Simulation summary

r2SCAN with HSE06 band edges predicts that crystalline Ir deposited on a-Al₂O₃ (remark: a learned potential made the glass; doubtful) has a Schottky barrier height for holes of 3.227 eV. DFT (r2SCAN) predicts that Pd₃B on Ga₂AsSb(001) has an areal energy density of the interface of -0.06 J m-2.